DFT results

Crystal & Case & Theory & Remark & Result \\
\hline
SiOC(CH$_3$)(CHC(CH$_3$)(O)) surface species on Ru(10$\bar{1}$5) & - & rev-vdW-DF2 & - & net Bader charge on the adsorbate -0.42 e; work function change on adsorption (one adsorbate per 1.35 nm²) -0.25 eV; highest harmonic wavenumber of the adsorbate 3028 cm-1 \\
H$_2$O/C54-TiSi$_2$(001) adsorption system with a bare substrate & coverage 0.64 per nm², intact & r2SCAN+rVV10 & the thin slab distorts; the surface is metastable, as it has a lower form & net Bader charge on the adsorbate 0.00 e; work function change on adsorption -0.30 eV \\